Calculated properties

When trigonal lead indium neptunium chloride (PbInNpCl$_6$) in P-31c is calculated with HSE06, the calculated bandgap is 3.4 eV. When tetragonal chromium americium oxide (CrAm$_2$O$_4$) in I4/mmm is calculated with r²SCAN+U, the formation energy per atom is -2.9 eV atom⁻¹.